Calculations on a Ga atom (with a share of the trapped electrons; neighbours O at 1.85, 1.91 and 1.99 Å; nearest metal Zn at 2.33 Å; 3.67 Å from the defect) at interstitial H (charge -1; as a hydroxyl; nearest metals Ga at 2.5 Å, Zn at 2.5 Å, Ga at 2.6 Å, In at 3.0 Å and Zn at 3.4 Å) in amorphous 1:3:2 indium-gallium-zinc oxide with HSE06 ΔSCF on r²SCAN geometries (remark: not checked against measurements; a learned potential made the glass; metals trap two of the electrons, and in HSE06 such forms are almost never as stable as charge +1; without the cell's charged background, about 0.2 eV higher per unit of positive charge) yield a Ga 2p XPS binding energy shift vs. the mean over Ga atoms in the defect-free film of -1.04 eV.
With LAK ΔSCF on r²SCAN geometries, we obtain for a Ga atom (neighbours O at 1.80, 1.81, 1.85, 2.14 and 2.23 Å; nearest metal Ga at 3.05 Å; 2.61 Å from the defect) at interstitial H (charge +1; as a hydroxyl; nearest metals Ga at 2.3 Å, Ga at 2.6 Å, In at 2.8 Å, In at 3.1 Å and In at 3.1 Å) in a-InGaZnO4 (cooling rate 3 K/ps) (remark: not checked against measurements; a learned potential made the glass; without the cell's charged background, about 0.2 eV higher per unit of positive charge) a Ga 2p XPS binding energy shift vs. the mean over Ga atoms in the defect-free film of -0.23 eV.
Calculations on a Ga atom (neighbours O at 1.84, 1.84 and 1.87 Å; H at 1.61 Å; nearest metal Zn at 3.19 Å; 1.61 Å from the defect) at an O vacancy holding two H (charge 0; as two H on metals; the missing O was bonded to 2 Ga and 1 Zn; nearest metals Zn at 1.9 Å, Ga at 1.9 Å, Ga at 2.1 Å, Ga at 3.0 Å and Ga at 3.1 Å) in amorphous In-Ga-Zn oxide (In:Ga:Zn = 1:1:4) with HSE06 ΔSCF on r²SCAN geometries (remark: not checked against measurements; a learned potential made the glass; includes a lasting rearrangement of the glass) yield a Ga 2p XPS binding energy shift vs. the mean over Ga atoms in the defect-free film of -0.14 eV.
Calculations on a Ga atom (with a share of the trapped electrons; neighbours O at 1.91, 1.91 and 2.02 Å; nearest metal In at 2.86 Å; 1.4 Å from the defect) at an O vacancy (charge 0; the missing O was bonded to 1 In, 1 Ga and 1 Zn; nearest metals Ga at 1.4 Å, In at 1.8 Å, Zn at 2.4 Å, Zn at 3.2 Å and Zn at 3.3 Å) in amorphous 1:1:2 indium-gallium-zinc oxide with LAK ΔSCF on r²SCAN geometries (remark: not checked against measurements; a learned potential made the glass) yield a Ga 2p XPS binding energy shift vs. the mean over Ga atoms in the defect-free film of -0.45 eV.